MgTaCo2 (space group Fm-3m); EAM (force field); compression modulus 134 GPa
RbLiZnTe2 (space group I-4m2); PET-OMAD-S (machine-learned potential); compression modulus 23 GPa
tetragonal LaB₆ (space group P4/mmm), in the unit cell of PuB₆; DFT (r2SCAN); compression modulus 200 GPa [expt.: unstrained LaB6 (Pm-3m): bulk modulus = 163.2 GPa (single crystal, 300 K, from measured elastic constants, sound velocity)]
Mg2InN (space group R-3m); PET-OMat-S (machine-learned potential); compression modulus 62 GPa
hexagonal GaTi₂Si (space group P6₃/mmc); PET-OMAD-S (machine-learned potential); compression modulus 104 GPa
Zr3Ir (space group Pm-3n), on the lattice of Nb3Ir; DFT-PBEsol; compression modulus 258 GPa
rhombohedral AgCr₆Se₈ (space group R3̄); DFT (r2SCAN); compression modulus 60 GPa
Au2Cu2SnBi (space group Cmmm); PET-OMat-S (machine-learned potential); compression modulus 89 GPa